First-principles data

trigonal Ag₂Co₃Cu₃ (space group P3m1, No. 156)
functional: mBEEF
remark: doubtful: it includes the strain energy of another functional's geometry
E_f: 0.17 eV/atom